Simulation summary

| Crystal | Symmetry | Case | Method | Density of states within about 0.2 eV of the Fermi level [states/eV per atom] |
|---|---|---|---|---|
| Pd-Au-Cu compound Pd₃Au₄Cu | C2/m | (010) surface plane, 4.0 Å slab | HISS | 0.409 |